Computed values

* VIr2Te3Se3 (Cm): r²SCAN (remark: doubtful: a missing or small moment may come from starting with too little spin, or none) formation energy referenced to the C2/m phases of VIr2Te6 and VIr2Se6 1.521 meV/atom